Task: estimate the r²SCAN result for Ag<sub>2</sub>TiF<sub>7</sub> in C2/c, #15.
Answer: nearest neighbours (Ti–F) 1.88 Å and nearest neighbours (Ag–F) 2.14 Å

Task: estimate the r²SCAN result for Ir3AuZn4 in I4/mmm.
Answer: mean Bader charge (Ir) -0.67 e, mean Bader charge (Au) -0.49 e and mean Bader charge (Zn) 0.62 e

Q: What does r²SCAN give for CuAg<sub>6</sub> in C2/m, #12?
A: The electrons per atom (filled shells, Cu 3d) is 9.8, the band centre from the Fermi level (filled shells, Cu 3d) is -2.44 eV, the electrons per atom (filled shells, Ag 4d) is 9.9 and the band centre from the Fermi level (filled shells, Ag 4d) is -4.84 eV.

Q: What does r²SCAN give for Sr<sub>6</sub>CuAu<sub>2</sub> in Pnnm, #58?
A: The nearest neighbours (Sr–Cu) is 3.09 Å and the nearest neighbours (Sr–Au) is 3.11 Å.

Q: What does r2SCAN+U give for Sc<sub>3</sub>VO<sub>6</sub> in R-3, #148?
A: The effective density of valence states at 300 K is 8.4e+20 per cm³, the distance to the next valence band of its spin is 0.02 eV and the distance to the valence top of the other spin is 2.37 eV.

Q: What does r²SCAN give for Sc5HfPd4 in P4/mmm?
A: The electrons per atom (filled shells, Sc 3d) is 1.8, the band centre from the Fermi level (filled shells, Sc 3d) is -2.12 eV, the electrons per atom (filled shells, Hf 5d) is 3.2, the band centre from the Fermi level (filled shells, Hf 5d) is -1.06 eV, the electrons per atom (filled shells, Pd 4d) is 9.3 and the band centre from the Fermi level (filled shells, Pd 4d) is -3.71 eV.

Task: estimate the r²SCAN result for SrAcAl<sub>3</sub>O<sub>7</sub> in Cmm2, #35.
Answer: electron mass (along a) 0.41 m_e, electron mass (along b) 0.42 m_e and electron mass (along c) 0.43 m_e

Task: estimate the r2SCAN+U result for Pb<sub>2</sub>NiTeO<sub>6</sub> in Fm-3m, #225.
Answer: field gradient Vzz (Te) 0.074 ×10²¹ V/m², field gradient's asymmetry (Te) 0.00, field gradient Vzz (O) 11.6 ×10²¹ V/m², field gradient's asymmetry (O) 0.00, quadrupole coupling size (O) 7.16 MHz and highest NQR line (O) 2.15 MHz

Task: estimate the r2SCAN+rVV10 shifted to the HSE06 gap result for C<sub>2</sub>H<sub>7</sub>CeO<sub>8</sub>S in P-1, #2.
Answer: onset of direct absorption at 1 per μm 7.30 eV, calculated onset above band gap 2.81 eV, onset of direct absorption at 10 per μm 8.59 eV, direct absorption at 589 nm 0.00 per μm and efficiency of an ideal solar cell 0.5 μm thick by direct absorption 0.0 %

Task: estimate the r²SCAN result for MgNi5As2 in Immm.
Answer: resistivity times mean free path along worst axis 23.5 ×10⁻¹⁶ Ω m²

Task: estimate the r²SCAN result for Ti<sub>3</sub>Au<sub>4</sub>Al<sub>2</sub> in P-3m1, #164.
Answer: permittivity at 633 nm (ε1) 1.3 and permittivity at 633 nm (ε2) 21

Q: What does r²SCAN give for SrIrIn in Pnma?
A: The interband ε2 (0.5 eV) is 36, the interband ε2 (0.75 eV) is 35, the interband ε2 (1 eV) is 30, the interband ε2 (1.25 eV) is 24, the interband ε2 (1.5 eV) is 22 and the interband ε2 (2 eV) is 23.